DFT results

HSE06 ΔSCF on r²SCAN+rVV10 geometries predicts that a Cl atom (bonded to Al; accepting an H bond from O) of intact adsorbed AlMeCl2 on a-HfO₂ with OH coverage of 6.7 nm⁻² (coverage 0.84 × 10¹⁴ cm⁻²) (remark: its lab check passed, but had no case like this; one small patch, and a learned potential made the glass; partly dissociated, with a bond stretched by over 18%) has a Cl 2p3/2 binding energy (referenced to the vacuum level of the adsorbate-free surface, calibrated to one measured line) of 203.00 eV.